Computed values

Within r2SCAN, a (100)-oriented surface of Al1 Ir1 Os1 Si3 [Aea2, No. 41] is found to have an IP of 4.2 eV.